## Zr in siliceous STF zeolite containing 0 Ge
The DFT code (rVV10) results
binding energy of H2O: 95.7 kJ mol⁻¹
binding energy of CH3CN: 121 kJ mol⁻¹
calculated density: 1.74 g/cm^3
largest free sphere diameter: 4.7 Å